Calculated properties

Task: estimate the vdW-DF3-opt1 result for HfScZn2 (Fm-3m, No. 225).
Answer: near-Fermi-level density of states (DOS, window half-width ≈ 0.2 eV) 0.931 states/eV per atom, ⟨v_F⟩ 2.470 10⁵ m/s, Hill shear modulus 47.63 GPa, isotropic Young's modulus in the Voigt–Reuss–Hill (VRH) scheme 124.3 GPa, second-order elastic constant C11 135.7 GPa and second-order elastic constant C12 91.21 GPa

Task: estimate the PET-OMat-S (machine-learned potential) result for Ti3AgN (P63/mmc, No. 194).
Answer: Hill shear modulus 56.34 GPa, isotropic Young's modulus in the Voigt–Reuss–Hill (VRH) scheme 148.2 GPa, second-order elastic constant C11 229.5 GPa, second-order elastic constant C12 87.59 GPa, second-order elastic constant C13 78.45 GPa and second-order elastic constant C33 259.0 GPa

Q: What does PET-MAD-S 1.6+D3(BJ) (machine-learned potential) give for Cs3Sc2AlSb3H3 (R3)?
A: The average volume per atom is 30.9 Å³/atom.

Task: estimate the TPSS result for Zn2SnO4 (dizinc stannate) (Cmmm, No. 65).
Answer: theoretical lowest direct band-gap energy E_dir 0.832 eV